| compound | space group | functional | remark | magnetic moment [Bohr magnetons per atom] |
|---|---|---|---|---|
| Li₂ZnF₄ | P4₁22 | r2SCAN meta-GGA | - | 0.00 |
| FeTi₄Sn₃O₁₆ | Cmmm | r²SCAN+U | - | 0.00 |
| RbZn₄SbTe₃O₁₆ | P2/m | r2SCAN meta-GGA | - | 0.00 |
| Y2MgGeO6 | P21/c | HSE06 hybrid DFT | - | 0.00 |
| W₂OsN | P-6m2 | DFT (PBEsol) | - | 0.00 |
| Hf3Sn2C2 | P-3m1 | r2SCAN meta-GGA | - | 0.00 |
| Pd₂AgH | Cmcm | r2SCAN meta-GGA | - | 0.00 |
| TlSc₃(BO₃)₄ | R32 | r²SCAN+rVV10 | - | 0.00 |
| MoSi₂N₄ | P6₃/mmc | r²SCAN+rVV10 | - | 0.00 |
| Al (aluminum) | Pm | r2SCAN meta-GGA | - | 0.00 |
| CsPd₄Se₂Cl₄ | I-4m2 | r2SCAN meta-GGA | - | 0.00 |
| Si14B4C17 | R3m | HSE06 hybrid DFT | - | 0.00 |
| PdPtGa₂Al | P3m1 | r2SCAN meta-GGA | - | 0.00 |
| CrMo₂O₆ | P4₂/mnm | r²SCAN+U | - | 0.67 |
| As2Se2S | P21/m | r²SCAN+rVV10 | - | 0.00 |
| NaLiWO₄ | P4₁22 | r2SCAN meta-GGA | - | 0.00 |
| CaHfTa₂O₈ | P2 | PBE0 | - | 0.00 |
| CeNi3 | R-3m | r²SCAN+rVV10 | the magnetic order is undecided | 0.02 |
| ordered Rb₁.₅Li₁.₅FeF₆ | Ia-3d | r²SCAN+U | the magnetic order is undecided | 0.00 |
| Al₂Cr₂V₂O₉ | P-3c1 | HSE06 hybrid DFT | - | 0.00 |
| LiLa3SnTe3 | Cc | r²SCAN+rVV10 | - | 0.00 |
| ScCu₂₄Al₇ | Fm-3m | r2SCAN meta-GGA | - | 0.00 |
| CuAl₃O₆ | Pna2₁ | r2SCAN meta-GGA | - | 0.00 |
| ZrGaGe | Cmcm | r2SCAN meta-GGA | - | 0.00 |